Simulation summary

- an extra Hf atom in amorphous Ru70Ta30, relaxed from the largest voids, mean over sites: RPBE on r²SCAN geometries (remark: not checked against measurements; a learned potential made the glass) solution energy relative to bulk Hf -0.56 eV, dissolution energy at the saddle point of the lowest-barrier hop, relative to bulk Hf 1.45 eV
- hydroxylated (0001) surface of wurtzite ZnO with 5.6 bridging OH groups per nm², Cl atom (in Cl4Ta; bonded to Ta, and to Zn of the surface) of reacted TaCl5 (split into Cl4Ta (on O and Zn) and Cl (on Zn)), θ = 0.92 nm⁻²: r²SCAN on r²SCAN+rVV10 geometries (remark: the slab has an unscreened polarization field; other products may be lower) ground-state QTAIM charge of Cl -0.66 e, final-state Bader charge of Cl, including the core-hole charge 0.02 e, screening electrons gained by the adsorbate with the core hole (Bader count, which overstates charge transfer) 0.19
- amorphous InGaZn4O7 with an amorphous HfO2 overlayer, O vacancy (charge 0; 0.6 Å into the amorphous InGaZn4O7 from the interface; nearest its centre are Ga at 1.5 Å, Hf at 2.0 Å and Zn at 2.0 Å) in a stack: PBEsol on HSE06 geometries (remark: atoms' shifts narrowly missed their lab check; one small model of the interface) initial-state O 1s XPS shift produced by the defect at a single atomic site 3.5 Å from its center 0.12 eV, initial-state Zn 2p core-level shift (CLS) in binding energy due to the defect for a single atom at 3.5 Å from its centre (lower in value of 2 inequivalent sites there) 0.03 eV, defect-induced Zn 2p XPS binding energy shift in the initial-state approximation for the one atom of the higher-valued of 2 types located 3.5 Å from the center of the defect 0.18 eV
- amorphous In-Ga-Zn oxide (In:Ga:Zn = 2:1:1), O atom (bonded to 2 In and 1 Ga; to 3 In and 1 Ga without the defect; 3.19 Å from the defect) at an O vacancy (charge 0; the missing O was bonded to 1 In, 2 Ga and 1 Zn; nearest metals Ga at 1.6 Å, Ga at 1.6 Å, In at 2.2 Å, Zn at 2.4 Å and In at 3.7 Å): r²SCAN (remark: such values missed their lab check; a learned potential made the glass; the sign means little, as η is near 1) ¹⁷O quadrupole coupling constant (C_Q) -3.74 MHz, EFG tensor asymmetry 0.93